formula; space group; theory; occupation n_3p per Cl atom; band center ε_3p − E_VBM of occupied Cl states [eV]
TlIn5Cl6; C2/m; r2SCAN+rVV10; 5.4; -3.55